Simulation summary

Ga3Al3P4Sb2 (Pmm2) by TASK → hole mass (harmonic mean over directions) 0.271 m_e
Al5P2Sb3 (R3m) by GAM → hole mass (harmonic mean over directions) 0.223 m_e
KCaSb (P4/nmm) by GGA-PBEsol → hole mass (harmonic mean over directions) 2.289 m_e, shear modulus (Hill average) 9.83 GPa, Young's modulus (Hill average) 25.28 GPa, elastic constant C11 39.05 GPa, elastic constant C12 4.23 GPa
Cd5MgSSe5 (R3) by GGA-PBEsol → hole mass (harmonic mean over directions) 0.271 m_e, shear modulus (Hill average) 15.15 GPa, Young's modulus (Hill average) 41.45 GPa, elastic constant C11 73.75 GPa, elastic constant C12 44.68 GPa
MgCuAgHfTe4 (I-4) by optB86b-vdW → hole mass (harmonic mean over directions) 1.398 m_e
BaCaOS (P63mc) by r²SCAN (remark: doubtful) → hole mass (harmonic mean over directions) 2.917 m_e
MgPb2SSe2 (Cmc21) by r²SCAN (remark: doubtful) → hole mass (harmonic mean over directions) 0.322 m_e
HfZr4S10 (C2/m) by r2SCAN+rVV10 → hole mass (harmonic mean over directions) 0.789 m_e
CaGeF6 (Fm-3m) by r²SCAN (remark: doubtful) → hole mass (harmonic mean over directions) 4.608 m_e
ZrGeO4 (Cmmm) by WC → hole mass (harmonic mean over directions) 1.709 m_e
CsNaSe (P-6m2) by AM05 → hole mass (harmonic mean over directions) 0.742 m_e
Pb4Zn2Se3Te3 (Cm) by GGA-PBEsol → hole mass (harmonic mean over directions) 0.276 m_e
LiGeP (P3m1) by r2SCAN-L → hole mass (harmonic mean over directions) 0.558 m_e
HgCPN (P21/m) by r2SCAN+SOC → hole mass (harmonic mean over directions) 0.847 m_e
Y2TeH4 (R-3m) by GGA-PBEsol → hole mass (harmonic mean over directions) 0.105 m_e, shear modulus (Hill average) 58.54 GPa, Young's modulus (Hill average) 141.5 GPa, elastic constant C11 174.6 GPa, elastic constant C12 41.61 GPa
ScCuSe2 (Pnma) by GGA-PBEsol → hole mass (harmonic mean over directions) 0.285 m_e, shear modulus (Hill average) 34.74 GPa, Young's modulus (Hill average) 89.10 GPa, Poisson's ratio (Hill average) 0.282, longitudinal speed of sound in a polycrystal 4.544 km/s
AlSiSe (R-3m) by rev-vdW-DF2 → hole mass (harmonic mean over directions) 0.335 m_e, shear modulus (Hill average) 21.97 GPa, Young's modulus (Hill average) 54.86 GPa, elastic constant C11 110.5 GPa, elastic constant C12 30.41 GPa
NaMoIn2F6 (Fm-3m) by HISS (remark: doubtful) → hole mass (harmonic mean over directions) 8.663 m_e
CaPbCdO2I2 (Cm) by MS-B86bl (remark: doubtful) → hole mass (harmonic mean over directions) 1.521 m_e
ScInN2 (P4/nmm) by r2SCAN+D3(BJ) → hole mass (harmonic mean over directions) 0.503 m_e
MgCd3TeS2Se (Pm) by r2SCAN+D3(BJ)-ATM → hole mass (harmonic mean over directions) 0.465 m_e
AgCuZnSiTe3Se (P1) by GGA-PBEsol → hole mass (harmonic mean over directions) 0.162 m_e, shear modulus (Hill average) 21.94 GPa, Young's modulus (Hill average) 58.32 GPa, highest zone-centre vibration of the computed cell 343.6 cm⁻¹, energy of mixing from AgCuZnSiSe4 and AgCuZnSiTe4 in the I-4 structure 9.437 meV/atom, Poisson's ratio (Hill average) 0.329
In4Ga3AlP8 (P-4m2) by AK13 → hole mass (harmonic mean over directions) 0.317 m_e
Y2PbSnO6 (R-3) by TM (remark: doubtful) → hole mass (harmonic mean over directions) 9.253 m_e
In2Al3P4Sb (Cm) by r²SCAN (remark: doubtful) → hole mass (harmonic mean over directions) 0.275 m_e
CsCdClBr2 (P21/m) by WC (remark: doubtful) → hole mass (harmonic mean over directions) 4.375 m_e
As3PO4F4 (P1) by r2SCAN+D3(BJ) → hole mass (harmonic mean over directions) 2.762 m_e, shear modulus (Hill average) 6.73 GPa, Young's modulus (Hill average) 17.48 GPa, highest zone-centre vibration of the computed cell 884.0 cm⁻¹, energy of mixing from AsOF and POF in the Cc structure -2.355 meV/atom, Poisson's ratio (Hill average) 0.298
Sr2CaSnTe2Se2 (P2/m) by GGA-PBEsol → hole mass (harmonic mean over directions) 0.674 m_e, shear modulus (Hill average) 24.95 GPa, Young's modulus (Hill average) 62.73 GPa, highest zone-centre vibration of the computed cell 211.8 cm⁻¹, energy of mixing from Sr2CaSnTe4 and Sr2CaSnSe4 in the P2/m structure 46.10 meV/atom, Poisson's ratio (Hill average) 0.257
TiIrZnAl (F-43m) by r2SCAN+D3(BJ)-ATM → hole mass (harmonic mean over directions) 0.625 m_e
Cu2CrScO4 (C2/m) by r²SCAN (remark: doubtful) → hole mass (harmonic mean over directions) 1.461 m_e
ZnSnSeO6 (P312) by r²SCAN (remark: doubtful) → hole mass (harmonic mean over directions) 3.629 m_e
Ca2AuN (R3m) by GGA-PBEsol (remark: doubtful: two programs disagree under PBEsol) → hole mass (harmonic mean over directions) 2.827 m_e